- Pd9Cu2In [P4/mmm]: DFT-r2SCAN unscreened Drude plasma frequency ħω_p 4.64 eV, smallest principal Drude plasma energy ħω_p 4.10 eV, localised surface plasmon Q factor (−ε_1/ε_2) for 633 nm light 0.72, solar energy absorption of an opaque layer 29 %, visible light transmittance of a 10 nm film 26 %, spectral width of the hyperbolic regime 0.00 eV
- Rb2Na2BaSb2 [R-3m]: r²SCAN+rVV10 formation energy per atom -0.75 eV/atom
- SnSb3 [Pmm2]: r²SCAN+rVV10 ε_2 at 0.5 eV excluding the intraband (Drude) term 71, ε_2 at 0.75 eV excluding the intraband (Drude) term 50, ε_2 at 1 eV excluding the intraband (Drude) term 48, ε_2 at 1.25 eV excluding the intraband (Drude) term 72, ε_2 at 1.5 eV excluding the intraband (Drude) term 52, ε_2 at 2 eV excluding the intraband (Drude) term 30
- CaLa2Pt4Ge3 [P-4m2]: DFT-r2SCAN ε_2 at 0.5 eV excluding the intraband (Drude) term 69, ε_2 at 0.75 eV excluding the intraband (Drude) term 38, ε_2 at 1 eV excluding the intraband (Drude) term 28, ε_2 at 1.25 eV excluding the intraband (Drude) term 22, ε_2 at 1.5 eV excluding the intraband (Drude) term 12, ε_2 at 2 eV excluding the intraband (Drude) term 12
- Ag2Cr3TaS8 [P2221]: DFT-r2SCAN volume magnetization μ_0M 0.38 T, spin polarization of the density of states at the Fermi level 57 %
- Rb2PbCuF6 [I4/m]: r²SCAN shifted to the HSE06 gap n_∞ 1.59, ε_∞ 2.52, 589 nm refractive index 1.61, long-wavelength birefringence 0.044, birefringence (λ = 589 nm) 0.056, V_d 35
- RbTlCo2Br8 [P-1]: r²SCAN+U+rVV10 mean energy of the filled cobalt 3d states measured from the valence band edge -4.46 eV, number of 4p electrons per bromine atom in filled states 5.4, mean energy of the filled bromine 4p states measured from the valence band edge -1.69 eV
- Zr2GaSb [P21/m]: DFT-r2SCAN ρλ figure of merit along the worst transport axis 31.5 ×10⁻¹⁶ Ω m²